DFT results

Cd2Hg3S3Se2(010) slab (Imm2, No. 44), 4.2 Å film by HSE06 -> calculated smallest valence-to-conduction band gap at the same k-point 2.172 eV
YSiTe3, neutral antisite silicon on the tellurium sublattice in a sheet, 40-atom cell by r²SCAN -> geometric thickness (center to center of the outermost atoms) 3.950 angstrom, maximum change in position of a host atom 0.085 angstrom
Pd2Te2SeS (P21, No. 4), neutral missing sulfur atom, 24-atom cell, from the pure elements by HSE06 (remark: doubtful: it includes the strain energy of another functional's geometry) -> defect formation enthalpy ΔH_f 2.1 eV
beta1-Cu3Al by BEEF-vdW -> average DOS within approximately ±0.4 eV of the Fermi level 0.270 states/eV per atom
HfZr3Sb2As2 (P3m1, No. 156), bismuth replacing arsenic (next to 6 Zr), 1 in 8 by r2SCAN+SOC -> substitution energy E_sub 2.6 eV
FePd2Ni5(100) slab (I4/mmm, No. 139), 7.3 Å film by r²SCAN -> average DOS within approximately ±0.2 eV of the Fermi level 0.837 states/eV per atom, spin polarisation in the vicinity of the Fermi level -64.63 %, largest local spin magnetic moment μ_spin 3.284 μ_B
ZrSnPtSe6 (Cm) by r2SCANh -> calculated band gap 1.4 eV
LaAu10Ag2 (P-1, No. 2), neutral hydrogen at an interstitial site, 26-atom cell by r²SCAN -> average DOS within approximately ±0.4 eV of the Fermi level 0.289 states/eV per atom